Computed values

When dissolved Fe in Ta in Im-3m is calculated with PBEsol on r2SCAN geometries (remark: the same calculation in r2SCAN missed its lab check on differences between solutes), the equilibrium activation energy for diffusion by the vacancy mechanism, relative to its most stable site is 4.55 eV.